First-principles data

When the etch step (*Si)2(*SiCl)SiCl + HCl(g) → (*Si)2SiCl2 + *SiHCl (HCl breaking the Si-Si dimer bond; doped with P; P in place of a subsurface Si, two bonds from the site) on Cl/Si(100)-(2×1) with Cl-Si-Si-Cl dimers (periodic slab with a lateral area of 1.18 nm²) is calculated with transition-state theory on RPBE//r²SCAN+rVV10 (remark: r2SCAN+rVV10 missed its lab check on barriers; a state is metallic, and so sensitive to the k-mesh; for very heavy doping, and the dopant's effect is uncertain by about 0.1 eV), the log10 of the rate of crossing the barrier in s⁻¹ (from the gas at 1 Torr, per free site, 25 °C) is -35.0, the log10 of the rate of crossing the barrier in s⁻¹ (from the gas at 1 Torr, per free site, 250 °C) is -18.7 and the log10 of the rate of crossing the barrier in s⁻¹ (from the gas at 1 Torr, per free site, 600 °C) is -9.9.